Calculated properties

crystal & space group & system & functional & formation energy per atom [eV atom⁻¹] \\
\hline
HfSrF6 & Fm-3m & R-3 before relaxation & rev-vdW-DF2 & -3.96 \\